{"formula": "Mn2Fe2Co3 (100) surface", "sg": "Imm2", "case": "6.1 Å film", "xc": "DFT (PBEsol)", "remark": "doubtful", "DOS near EF (about ±0.2 eV) [states/eV per atom]": 1.322, "DOS spin polarization near EF [%]": -29.91, "max. atomic spin moment ms [μB]": 3.377}
{"formula": "TiRuCoAl (110) surface", "sg": "F-43m", "case": "10.4 Å film", "xc": "MVS", "DOS near EF (about ±0.2 eV) [states/eV per atom]": 0.498}
{"formula": "La2AuGe (110) surface", "sg": "Fm-3m", "case": "10.5 Å film", "xc": "HISS+SOC", "DOS near EF (about ±0.2 eV) [states/eV per atom]": 0.651}
{"formula": "La2Co2Ge2N", "sg": "C2/m", "case": "(010) surface, 3.9 Å film", "xc": "HSE06 hybrid DFT", "DOS near EF (about ±0.2 eV) [states/eV per atom]": 0.375}
{"formula": "Pt3Ni7", "sg": "Pmm2", "case": "(110) surface, 4.2 Å film", "xc": "HSE06 hybrid DFT", "remark": "doubtful: the cells may be in different spin or electronic states, so their differences needn't come from the stated change", "DOS near EF (about ±0.2 eV) [states/eV per atom]": 0.237, "DOS spin polarization near EF [%]": -16.79, "max. atomic spin moment ms [μB]": 1.452}
{"formula": "Pt8Te", "sg": "I4/mmm", "case": "(001) surface, 4.0 Å film", "xc": "DFT (PBEsol)", "remark": "doubtful", "DOS near EF (about ±0.2 eV) [states/eV per atom]": 1.309}
{"formula": "Ge9C", "sg": "Imm2", "xc": "vdW-DF2", "DOS near EF (about ±0.2 eV) [states/eV per atom]": 0.054}
{"formula": "TiIrO4", "case": "(110) film, about 9 Å thick ({100} on the underlying tetragonal axes), with Se for the outermost O", "xc": "DFT (PBEsol)", "DOS near EF (about ±0.2 eV) [states/eV per atom]": 0.515}
{"formula": "Mg3Y3Cu2Ga (10-10) surface", "sg": "P-62m", "case": "19.3 Å film", "xc": "r2SCAN+D3(BJ)-ATM", "DOS near EF (about ±0.2 eV) [states/eV per atom]": 0.655}
{"formula": "Ti4VGa5 (110) surface", "sg": "P4/mmm", "case": "5.8 Å film", "xc": "DFT (PBEsol)", "DOS near EF (about ±0.2 eV) [states/eV per atom]": 0.995, "DOS spin polarization near EF [%]": -5.62, "max. atomic spin moment ms [μB]": 0.913}
{"formula": "ScPt3Al2 (10-10) surface", "sg": "P6_3/mmc", "case": "11.1 Å film", "xc": "r2SCAN meta-GGA", "DOS near EF (about ±0.2 eV) [states/eV per atom]": 0.509}
{"formula": "TaSn2S4Se2", "sg": "Cm", "xc": "r2SCAN+D3(BJ)", "DOS near EF (about ±0.2 eV) [states/eV per atom]": 0.212}